First-principles data

diamond-cubic Ge in Fd-3m, interstitial Zn, at the measured lattice, charge +1, spin 1/2, about Td symmetry, nucleus: Ge with 4 Ge at 2.44 to 2.45 Å, 5.02 Å from the atom with the most spin, mean of 4 alike | PBEsol on HSE06 geometries (remark: probably depends on the cell's size; the isotropic part lacks core polarization) | ⁷³Ge Fermi contact hyperfine interaction -30.5 MHz | ⁷³Ge dipolar hyperfine constant T (A∥ = a_iso + 2T) -2.28 MHz
rutile GeO2 in P4_2/mnm, no. 136, As-As pair (As_Ge–As_Ge), charge +1, spin 1/2, about C2v symmetry, nucleus: Ge with 6 O at 1.86 to 1.91 Å, 3.44 Å from the atom with the most spin, mean of 2 alike | PBEsol on HSE06 geometries (remark: this charge is never the stable one; the isotropic part lacks core polarization) | ⁷³Ge Fermi contact hyperfine interaction -23.9 MHz | ⁷³Ge dipolar hyperfine constant T (A∥ = a_iso + 2T) -0.24 MHz
zinc-blende Si0.5Ge0.5 in F-43m, no. 216, Mn interstitial defect, an ordered alloy, charge +2, spin 5/2, about Td symmetry, nucleus: Ge with 4 Si at 2.40 Å, 4.91 Å from the atom with the most spin, mean of 4 alike | r2SCAN on HSE06 geometries (remark: the isotropic part lacks core polarization) | ⁷³Ge Fermi contact hyperfine interaction -0.89 MHz | ⁷³Ge dipolar hyperfine constant T (A∥ = a_iso + 2T) -0.35 MHz